Crystal	System	Method	Remark	Core-level F 1s binding-energy shift (relative to F bonded to C in gaseous Hhfac, F-C 1.35 Å, after adding the adsorbate-free surface's work function) [eV]	Initial-state part of the F 1s shift (relative to F bonded to C in gaseous Hhfac, F-C 1.35 Å, after adding the adsorbate-free surface's work function) [eV]	Final-state (screening) part of the F 1s shift (relative to F bonded to C in gaseous Hhfac, F-C 1.35 Å, after adding the adsorbate-free surface's work function) [eV]
bare Mo(110) slab	F atom (bonded to C; F-C 1.34 Å; one of 3 alike) of intact adsorbed hexafluoroacetylacetone (enol), coverage 0.89 per nm²	r²SCAN ΔSCF on r²SCAN+rVV10 geometries	not checked against measurements	-2.09	-0.22	-1.87